When the etch step (*O)2SiF2 + Cl2(g) → (*O)SiClF2 + *OCl (Cl2 breaking the Si-O back bond; once the site has reacted with 1 HF) on amorphous SiO₂ with a surface OH density of 4.1 nm⁻² (at the Si that starts bonded to F at 1.57, F at 1.58, O at 1.61 and O at 1.61 Å, whose 1.61 Å bond breaks, 1.45 nm² cell) is calculated with HSE06-D3(BJ)//r2SCAN+rVV10 with a ωB97M-V cluster correction (remark: r2SCAN+rVV10 missed its lab check on barriers; a lower path may exist; one patch of a glass that a learned potential made; one site of one small amorphous model; the surface is metastable, as it has a lower form), the energy barrier from the adsorbed reactants to the transition state is 3.48 eV, the saddle-point energy relative to the separated-reactant asymptote is 3.14 eV, the reverse activation energy is 2.19 eV and the overall activation energy (maximum energy increase from any state to any subsequent state) is 3.48 eV.

We ran rev-vdW-DF2//r2SCAN+rVV10 on the etch step (*Ge)(*GeH)(*Si)Si(OH) + HF(g) + HF(g) → (*Ge)(*Si)SiF(OH) + *GeH2 + HF(g) (HF breaking the Si-Ge dimer bond, with a second HF as the proton's relay) on Si₀.₅Ge₀.₅(100) surface with OH on the Si atom and H on the Ge atom of every dimer, on alternating sides of the dimer row (at the Si that starts bonded to O at 1.66, Si at 2.36, Ge at 2.40 and Ge at 2.46 Å, whose 2.46 Å bond breaks, 1.22 nm² cell) (remark: r2SCAN+rVV10 missed its lab check on barriers; one random arrangement of the alloy) and found that its energy barrier from the adsorbed reactants to the transition state is 1.25 eV, its saddle-point energy relative to the separated-reactant asymptote is 0.08 eV and its backward barrier from the surface-bound products is 1.82 eV.

When the etch step (*Si)3Si(CH3) + HCl(g) → (*Si)2SiCl(CH3) + *SiH (HCl breaking the Si-Si back bond) on silicon (111) with a full monolayer of CH₃, one on each top-layer atom (1.15 nm² cell) is calculated with HSE06-D3(BJ)//r2SCAN+rVV10 with a ωB97M-V cluster correction (remark: r2SCAN+rVV10 missed its lab check on barriers), the energy barrier from the adsorbed reactants to the transition state is 2.27 eV, the saddle-point energy relative to the separated-reactant asymptote is 2.14 eV and the reverse activation energy is 1.28 eV.

We ran optB88-vdW//r2SCAN+rVV10 on the reaction N-H* + MoOF4 → N-MoOF3* + HF on β-Si₃N₄(0001) with 6.0 OH/nm² and 6.0 NH/nm² (1.50 nm² cell) (remark: r2SCAN+rVV10 missed its lab check on barriers; a lower path may exist; includes a surface proton's move; the slab has a lower form) and found that its E_a from the adsorbed state is 2.40 eV.